First-principles data

TASK run on interstitial O near the interface of amorphous HfO2 on amorphous InGaZn4O7, 0.5 Å into the amorphous InGaZn4O7 from interface 1, bonded to 1 Ga + 1 Hf + 1 O at charge 0, bonded to 1 Ga + 1 Hf + 2 Zn at charge -2 (remark: one site in one model; a metastable level in HSE06; the glass itself may hold the carrier; the same calculation in HSE06 missed its lab check) finished: defect level (0/-1) above E_V of a-InGaZn4O7 = 0.95 eV, defect level (-1/-2) above E_V of a-InGaZn4O7 = 0.87 eV
r²SCAN run on O interstitial near the amorphous Al2O3/amorphous InGaZn4O7 interface, at a depth of 1.4 Å in amorphous Al2O3 from interface 2, first shell of 2 Al + 1 In for defect charge +1 and 2 Al + 1 In for -2 (remark: one site in one model; the glass itself may hold the carrier; the defect moves or rebonds away from this site; its depth differs with its charge; the same calculation in HSE06 missed its lab check) finished: defect level (0/-2) above E_V of a-InGaZn4O7 = 0.55 eV